## SnGeO2, nanosheet
MACE-MPA-0 (machine-learned potential) results
remark: doubtful: it includes the strain energy of another functional's geometry
energy of formation: -1.26 eV/atom

## SrPbO2 (space group R-3m), at 4 GPa
DFT-PBEsol results
bulk modulus: 118 GPa

## GaAlN2 (space group P3m1), -2% uniaxial strain along [1-100]
DFT-PBE results
lattice constant a: 3.130 Å
lattice constant c: 10.31 Å
density: 4.674 g/cm³
mean distance to the nearest neighbour: 1.917 Å
shortest distance from Al to its first shell of neighbours: 1.906 Å
longest distance from Al to its first shell of neighbours: 1.918 Å

## tetragonal Pb2TiHfO6 (space group #123)
DFT-PBE results
energy of formation: -2.35 eV/atom

## tetragonal HfZrB2 (space group #123)
DFT-r2SCAN results
energy of formation: -0.45 eV/atom

## tetragonal ScIrSi3 (space group #107)
MACE-MPA-0 (machine-learned potential) results
remark: without LO-TO splitting
top optical phonon: 406 cm-1

## orthorhombic tridymite (silica) (space group #20), biaxial ε∥ = -1%, (001) plane
DFT-PBE results
energy relative to the unstrained cell: 0.678 meV/atom
mean in-plane stress, positive in tension: -0.662 GPa

## 6H-SiC (space group P63mc), +1% biaxial strain in the (10-10) plane
Tersoff (force field) results
energy relative to the unstrained cell: 3.449 meV/atom
mean in-plane stress, positive in tension: 5.248 GPa